Simulation summary

GaIn₃Sc₂N₆ (space group C2/m, #12) by r²SCAN -> mean distance from the Ga site to its 6 nearest neighbours 2.193 Å
Sc2InGaN4 (space group Cm) by r²SCAN -> mean distance from the Ga site to its 6 nearest neighbours 2.193 Å
GaInSc₄N₆ (space group C2/m, #12) by r²SCAN -> mean distance from the Ga site to its 6 nearest neighbours 2.202 Å